Simulation summary

PBEsol on r²SCAN+rVV10 geometries run on slab model of the orthorhombic Pca21 HfO₂ (111) surface (free-standing, 3 cation layers), without surface passivation, polar axis along [001] (remark: not checked against measurements; includes the effect of the field from its faces' net charge) finished: surface excess energy per unit area relative to the parent crystal, averaged over both sides = 1.346 J/m², energy difference E − Em (m: bulk monoclinic P21/c phase) = 688.7 meV per cation
r²SCAN on r²SCAN+rVV10 geometries run on free-standing Hf₀.₅Zr₀.₅O₂ slab (parent phase: tetragonal P42/nmc, orientation: (101), cation layers: 8), Miller indices referred to a 3.6 × 3.6 × 5.2 Å cell, alternating Hf and Zr planes, 4 O each replaced by 2 F per surface per 45 Å² cell (remark: not checked against measurements; the film left that phase as it relaxed, and what it became depends on the search) finished: area-normalized excess energy ΔE/2A (average of both faces, relative to the crystal and free HF and H₂O at 0 K) = -1.368 J/m², excess energy over the bulk monoclinic (P21/c) polymorph and free HF and H₂O molecules at 0 K = -126.5 meV per cation, formation energy of the F-substituted slab from the clean slab and HF with loss of H₂O, per O replaced by 2 F (negative if favourable) = -1.861 eV, magnitude of the vacuum-level step across the film = 0.35 eV
one-shot HSE06 on r²SCAN+rVV10 orbitals and geometries run on slab model of the orthorhombic Pca21 ZrO₂ (001) surface (free-standing, 2 cation layers), polar axis c, each side gains 2 H₂O for every 27 Å² cell, face names follow the film's polarization when cut (remark: not checked against measurements; the film left that phase as it relaxed, and what it became depends on the search) finished: surface excess energy per unit area relative to the parent crystal and gaseous H₂O at 0 K, averaged over both sides = -0.118 J/m², ΔE vs. bulk m-phase (P21/c) and free H₂O at 0 K = -35.6 meV per cation